Computed values

hydroxylated (0001) surface of α-Al₂O₃ with a bridging OH density of 15.3 nm⁻², W atom (in C5O5W; bonded to 5 C, and to O of the surface) of the adsorbed product of the step W(CO)6 → W(CO)5* + CO, adsorbate coverage of 0.73 per nm² | r2SCAN+rVV10 (remark: the product may have lower forms) | smallest bond length d(W–C): 1.96 Å | longest W-C bond distance: 2.04 Å | W–O bond length to the surface: 2.36 Å | z coordinate relative to the highest non-hydrogen atom of the slab without adsorbate: 2.5 Å